Crystal  Symmetry  Case  Functional  Remark  Result
monoclinic Sn2SiTe2SeS  Cm  -  PET-OMat-S (machine-learned potential)  -  average volume per atom 36.1 Å3/atom
tetragonal Ni2ZnSe4  I41/amd  substitutional gallium impurity at the zinc site (Ga_Zn), 1 out of 4  PET-OMat-S (machine-learned potential)  -  substitution energy -0.04 eV
tetragonal BiIn4Ag15  P4/mmm  neutral silver vacancy (V_Ag) (site 2 of 6), 40 atoms per supercell, pure elements as reference  r2SCAN meta-GGA  -  E_f 0.53 eV
rhombohedral TlCaTeI  R3m  neutral iodine self-interstitial (I_i), 28 atoms per supercell, pure elements as reference  rVV10  -  E_f 0.60 eV
monoclinic SnZrCa2PN3  Pm  -  GGA-PBEsol  -  formation energy from the elements -0.87 eV atom⁻¹
monoclinic Al2Zn4Ag3  C2/m  -  GGA-PBEsol  -  DOS within ~0.4 eV of EF 0.311 states/eV per atom
PtTe5  P2/m  (100) surface, 5.1 Å film  HSE06 hybrid DFT  -  calculated bandgap energy 0.00 eV
(110)-oriented tetragonal AlAu4Y5 surface  P4/mmm  thickness t = 7.5 Å  r2SCAN+SOC  doubtful  DOS within ~0.2 eV of EF 0.704 states/eV per atom
Ti2As  -  thin (001)-oriented layer, thickness ≈ 14 Å, Zr substituted for the outermost Ti  GGA-PBEsol  -  vacuum work function 3.42 eV
triclinic Ta2PTe7I2  P1  distant pair  MS2  doubtful: it includes the strain energy of another functional's geometry  energy change ΔE on forming the pair from isolated defects -0.466 eV
(001)-oriented rock-salt plutonium monoantimonide surface  -  thickness t = 12.3 Å  HSEsol  -  vacuum work function 4.28 eV
tetragonal Co2LaBP  I4mm  neutral phosphorus antisite on the boron site (P_B), supercell size: 25 atoms  r2SCAN meta-GGA  -  DOS within ~0.4 eV of EF 0.622 states/eV per atom